| formula | space group | system | functional | remark | result |
|---|---|---|---|---|---|
| 4H-SiC | - | vacancy on the C sublattice paired with a vacancy on the C sublattice | r2SCAN | - | binding energy (positive if they attract) (v_C(+2) + v_C(+2) → v_C–v_C(+4)) -1.41 eV; binding energy (positive if they attract) (v_C(+1) + v_C(+2) → v_C–v_C(+3)) -0.13 eV; binding energy (positive if they attract) (v_C(+1) + v_C(+1) → v_C–v_C(+2)) 0.97 eV; binding energy (positive if they attract) (v_C(0) + v_C(+1) → v_C–v_C(+1)) 1.57 eV; binding energy (positive if they attract) (v_C(0) + v_C(0) → v_C–v_C(0)) 1.72 eV; binding energy (positive if they attract) (v_C(-1) + v_C(0) → v_C–v_C(-1)) 2.02 eV |
| Si2N2O | Cmc21 | P on Si's site next to P on Si's site | HSE06 | some electrons of P_Si–P_Si(-4) may be the host's own; P_Si–P_Si(-4) may not be converged; some electrons of P_Si(-3) may be the host's own | binding energy (positive if they attract) (Fermi level at the conduction band's bottom) -1.46 eV |
| β-Si3N4 | - | C incorporated on the Si sublattice paired with P incorporated on the Si sublattice | r2SCAN | C_Si–P_Si(-5) can rearrange into a lower defect; C_Si–P_Si(-5) has rearranged away from the named sites; the host may rearrange around C_Si–P_Si(-5); C_Si–P_Si(-5) may not be converged; some electrons of C_Si–P_Si(-5) may be the host's own; some electrons of P_Si(-3) may be the host's own | binding energy (positive if they attract) (C_Si(-2) + P_Si(-3) → C_Si–P_Si(-5)) 0.27 eV |
| rutile SnO2 | P42/mnm | Ga on Sn's site next to N on O's site | r2SCAN | - | binding energy (positive if they attract) (Ga_Sn(-1) + N_O(0) → Ga_Sn–N_O(-1)) 0.11 eV |
| monoclinic ZrO2 | P21/c | Si on Zr's site next to Ti on Zr's site | PBE0 | the host may rearrange around Si_Zr–Ti_Zr(+3); the host may rearrange around Ti_Zr(+2) | binding energy (positive if they attract) (Si_Zr(+1) + Ti_Zr(+2) → Si_Zr–Ti_Zr(+3)) 0.39 eV |
| α-Al2O3 | - | Cl incorporated on the O sublattice paired with Ga incorporated on the Al sublattice | HSE06 | the host may rearrange around Cl_O(-1); some electrons of Ga_Al(-2) may be the host's own | binding energy (positive if they attract) (Fermi level at the conduction band's bottom) 1.28 eV |
| CuAu-I ordered InGaAs2 | P-4m2 | Sn on In's site next to Sn on In's site, an ordered alloy | HSE06 | Sn_In–Sn_In(+2) can rearrange into a lower defect | binding energy (positive if they attract) (Sn_In(+1) + Sn_In(+1) → Sn_In–Sn_In(+2)) -0.26 eV |
| diamond cubic Si | Fd-3m, no. 227 | substitutional C paired with Na at an interstitial site | HSE06 | - | binding energy (positive if they attract) (Fermi level at the valence band's top) -0.41 eV; binding energy (positive if they attract) (Fermi level at mid-gap) -0.41 eV |
| MgO | Fm-3m, no. 225 | Ga incorporated on the Mg sublattice paired with Na incorporated on the Mg sublattice | r2SCAN | - | binding energy (positive if they attract) (Ga_Mg(+1) + Na_Mg(-1) → Ga_Mg–Na_Mg(0)) 0.46 eV; binding energy (positive if they attract) (Ga_Mg(-1) + Na_Mg(-1) → Ga_Mg–Na_Mg(-2)) -0.30 eV |
| wurtzite GaN | P63mc, no. 186 | As incorporated on the N sublattice paired with F incorporated on the N sublattice | HSE06 | - | binding energy (positive if they attract) (As_N(0) + F_N(+2) → As_N–F_N(+2)) 0.15 eV; binding energy (positive if they attract) (As_N(0) + F_N(0) → As_N–F_N(0)) 1.10 eV |
| beta-Ga2O3 | C2/m | Al on Ga's site next to interstitial O | HSE06 | - | binding energy (positive if they attract) (Fermi level at mid-gap) 0.12 eV; binding energy (positive if they attract) (Fermi level at the conduction band's bottom) 0.19 eV; binding energy (positive if they attract) (between neutral defects) 0.12 eV |
| α-quartz SiO2 | P3221 | C on O's site next to N on O's site | PBE0 | C_O–N_O(-1) has rearranged away from the named sites; C_O–N_O(-1) may not be converged | binding energy (positive if they attract) (C_O(0) + N_O(-1) → C_O–N_O(-1)) 1.15 eV |
| ferroelectric orthorhombic HfO2 | - | F incorporated on the O sublattice paired with a native O interstitial | PBE0 | the host may rearrange around F_O–O_i(-3) | binding energy (positive if they attract) (F_O(-1) + O_i(-2) → F_O–O_i(-3)) 1.16 eV |
| wurtzite AlN | P63mc, no. 186 | C incorporated on the N sublattice paired with Mg incorporated on the Al sublattice | r2SCAN | - | binding energy (positive if they attract) (C_N(+1) + Mg_Al(-1) → C_N–Mg_Al(0)) 0.97 eV; binding energy (positive if they attract) (C_N(0) + Mg_Al(-1) → C_N–Mg_Al(-1)) 0.40 eV; binding energy (positive if they attract) (C_N(-1) + Mg_Al(-1) → C_N–Mg_Al(-2)) -0.95 eV |
| cubic Y2O3 | Ia-3, no. 206 | Ge incorporated on the Y sublattice paired with a native O interstitial | HSE06 | - | binding energy (positive if they attract) (between neutral defects) 2.25 eV |
| HfZrO4 | Pc, no. 7 | vacancy on the O sublattice paired with a vacancy on the Zr sublattice, ordered mixed crystal | HSE06 | the host may rearrange around v_O–v_Zr(+2); a lower state of v_O–v_Zr(+2) may be missing; v_Zr(0) can rearrange into a lower defect; the host may rearrange around v_Zr(0); v_Zr can rearrange into a lower defect | binding energy (positive if they attract) (Fermi level at the host's own trapped hole's level) 1.44 eV |